When the gas-phase reaction MoF5 + CH3OH → Mo(CH3O)F4 + HF is calculated with PBE0-D3(BJ)//ωB97X-D3(BJ) (remark: the same calculation in ωB97M-V missed its lab check on activation energies), the 298 K activation enthalpy for the doublet channel measured from the separated-reactant asymptote is -24.7 kJ mol⁻¹.